zirconium diboride (P6/mmm, No. 191), fluorine trapped by the boron vacancy, F next to 3 Zr and 4 B by r2SCAN meta-GGA -> shortest F-Zr distance 2.05 Å, shortest F-B distance 2.36 Å, distance of F from the nearest ideal B site (a vacated one) 1.05 Å